{"compound": "the reaction MoH2Cp2* → MoH2(cyclo[CCHCHCHCH])(Cp)* + H* on Si-terminated tetragonal MoSi2(112) precovered with 6.1 Cl per nm²", "system": "1.65 nm² cell", "method": "harmonic transition-state theory on RPBE//rev-vdW-DF2", "remark": "the surface itself rearranges; the layer rearranges into a higher form than its reference, and a lower one may exist; the search may have missed a lower arrangement of the layer; may include a further rebuilding of the surface; may be too fast, as any rise to the separated fragments isn't counted", "log10 of the probability of reaction per impinging gas molecule at 300 °C, provided the layer does not block it": -38.4}
{"compound": "monoclinic ZrO2", "space_group": "P21/c", "system": "Cr on Zr's site, charge -2, spin 2, about C1 symmetry, nucleus: Zr with 7 O at 2.05 to 2.32 Å, 3.52 Å from the atom with the most spin", "method": "DD-PBE0 on HSE06 geometries", "atomic spin population (Voronoi partitioning) [electrons]": 0.007}
{"compound": "a single Ni adatom on TiN(111), with a full layer of O in the places of the next N", "method": "r2SCAN+rVV10", "remark": "an idealized termination", "nearest-neighbour distance to O at the saddle point for the most facile hop [Å]": 1.96, "transition-state height above the clean surface's topmost atom, for the lowest-barrier hop [Å]": 1.19, "Bader charge in the transition state (TS) of the easiest hop [e]": 0.90, "magnitude of the adatom's Hirshfeld spin moment at the transition state of the lowest-barrier hop [μB]": 1.04}
{"compound": "Mo3Si", "space_group": "Pm-3n, No. 223", "system": "Pd_Mo", "method": "r2SCAN", "QTAIM atomic charge q(Pd) [e]": -0.63, "atomic magnetic moment of palladium [μB]": 0, "relaxation volume [Å3]": 0.8, "d_min(Pd-Mo) [Å]": 2.52, "d_min(Pd-Si) [Å]": 2.72}
{"compound": "the second transition state in the aqueous cleavage of the Ge-Si bond of Ge(SiH3)(OH)F-SiH3 (a cluster model of SiGe) by water", "system": "3 further explicit waters, in pure water, associative path; at this point: Ge-Si breaks", "method": "B3LYP-D4/C-PCM", "length of the Ge–Si bond to the leaving group [Å]": 3.641, "imaginary frequency (absolute value) [cm⁻¹]": 45}
{"compound": "amorphous Al2O3 with a surface OH density of 7.2 nm⁻²", "system": "band of the O-H stretch of OH bonded to Al (the higher in wavenumber of 2 such; one mode per cell) at the reacting site before the step O-H* + HfCl4 → O-HfCl3* + HCl, cell area 1.1 nm²", "method": "rev-vdW-DF2", "remark": "not checked against measurements; one small patch, and a learned potential made the glass; other bonds also changed, which the equation doesn't show", "infrared intensity per cell for polarization perpendicular to the surface [km/mol]": 5.3}
{"compound": "Ga vacancy decorated with H near the Al2O3 on As-terminated In0.5Ga0.5As(001) interface", "system": "top interface Al2O3/In0.5Ga0.5As(001) with As termination, no. 1, 5.4 Å on the In0.5Ga0.5As side", "method": "TASK", "remark": "one site in one model; a metastable level in HSE06; includes a wider rearrangement of the stack; the same calculation in HSE06 missed its lab check", "ε(+1/0) − E_VBM, In0.5Ga0.5As [eV]": 0.00, "ε(0/-1) − E_VBM, In0.5Ga0.5As [eV]": 0.00}
{"compound": "homogeneous gas-phase protolytic reaction between MoO2Br2 and PH3 producing MoO2(PH2)Br and HBr", "method": "transition-state theory with Eckart tunneling on ωB97M-V//ωB97X-D3(BJ)", "remark": "this method missed its lab check on rates", "log10(k∞/k_coll) at 100 °C": -21.4, "log10(k∞/k_coll) at 200 °C": -17.7, "log10(k∞/k_coll) at 300 °C": -15.3, "log10(k∞/k_coll) at 400 °C": -13.5}
{"compound": "reaction [Ce(H2O)8]³⁺ + C5HF6O2⁻ ⇌ [Ce(C5HF6O2)(H2O)6]²⁺ + 2 H2O in aqueous solution", "system": "ligand, in any protonation state: hexafluoroacetylacetonate", "method": "ωB97M-V/SMD//B3LYP-D4 with 12 explicit outer waters", "remark": "this method missed its lab check; the method's mean absolute error on like measurements is 2.5 log units", "base-10 logarithm of the binding constant K at 25 °C": 6.5, "standard reaction free energy ΔG° at 25 °C [kJ mol⁻¹]": -37.3}
{"compound": "Ge(100)-(2×1), with one OH and one H on each dimer, and every OH on the same side of the row", "system": "surface O atom (bonded to Ge, and to Si of the adsorbate; 0.1 Å above the adsorbate-free surface's top heavy atom) beside the adsorbed product of the step O-H* + SiCl4 → O-SiCl3* + HCl, coverage 0.78 per nm²", "method": "PBEsol ΔSCF on r2SCAN+rVV10 geometries", "remark": "its lab check passed, but had no case like this; the product may have lower forms", "BE(O 1s) relative to E_vac of the surface prior to adsorption (single-line experimental calibration) [eV]": 536.23}
{"compound": "amorphous In-Ga-Zn oxide (In:Ga:Zn = 1:3:6)", "system": "O atom (bonded to 1 In, 1 Ga and 1 Zn at 1.82 to 2.08 Å), defect-free, quenched sample 7", "method": "r2SCAN with semicore states", "remark": "such values missed their lab check; a learned potential made the glass", "oxygen-17 quadrupolar coupling C_Q [MHz]": 5.01}
{"compound": "HfZrO4", "space_group": "Pc, No. 7", "system": "Al_Zr–Ta_Hf, polar orthorhombic phase, Hf and Zr in alternate (001) planes, charge -1, spin 1/2, about C1 symmetry, nucleus: Ta with 7 O at 2.01 to 2.29 Å, part of the defect and with the most spin", "method": "HSE06", "remark": "transition-metal guests' couplings missed their lab check; the orbital term is left out, and may be large; the isotropic part lacks core polarization; in a test radical the isotropic part was over 25% off the all-electron value", "anisotropic hf constant b(¹⁸¹Ta) (defined by A∥ = a + 2b) [MHz]": -75.3}